1. intermetallic Co3Au3Sn2 [P-6m2, no. 187]: PET-OMat-S (machine-learned potential) (remark: without LO-TO splitting) highest zone-center phonon frequency 215 cm-1
2. lead mercury zinc selenide (Pb6HgZnSe8) [P2/m, no. 10], -2.4% biaxial strain in the (001) plane: DFT-PBE lattice constant a 7.429 Å, lattice constant b 4.322 Å, lattice constant c 14.67 Å, density 7.795 g/cm³, mean distance to the nearest neighbour 2.784 Å, shortest distance from Hg to its first shell of neighbours 2.563 Å
3. SbB2N3 [R32, no. 155], on the lattice of AlB2N3: rVV10 mean distance to the nearest neighbour 1.562 Å, mean distance from the Sb site to its 3 nearest neighbours 1.958 Å
4. magnesium dichloride, freestanding sheet: hybrid DFT (HSE06) electron affinity 1.93 eV